crystal & case & functional & remark & residual resistivity of one spin channel alone (spin parallel to the starting moments) [μΩ cm] & residual resistivity of one spin channel alone (spin antiparallel to the starting moments) [μΩ cm] \\
\hline
amorphous-phase Ni$_{36}$Al$_{24}$N$_{40}$ & melt-quenched, moments started parallel, atoms fixed, no phonons & PBEsol + Kubo-Greenwood & this method missed its lab check on glasses; the true value may be far higher, owing to localization; functionals differ widely on it; some light atoms bonded to each other; its elements have begun to separate, so it may depend on the cell's size; not fully relaxed; a learned potential made the glass & 960 & 950 \\